compound; case; functional; remark; log10 of the rate constant of the reaction from the adsorbed state in s⁻¹ (250 °C)
amorphous SiO2 with 4.1×10¹⁴ OH/cm²; "reaction Ru(tmm)(CO)3 → Ru(tmm)(CO)2* + CO (Ru(tmm)(CO)3 = tricarbonyl(trimethylenemethane)ruthenium) at a full inhibitor layer of acetic acid (bound by AcOH + OH* → C2H3O2* + H2O; 3.4 per nm²), less one molecule per cell,, 1.45 nm² cell, gas at 10 Pa"; transition-state theory on optB88-vdW//r2SCAN+rVV10; "not checked against measurements; one patch of a glass that a learned potential made; the slab has a lower form; with estimated vibrations"; -3.9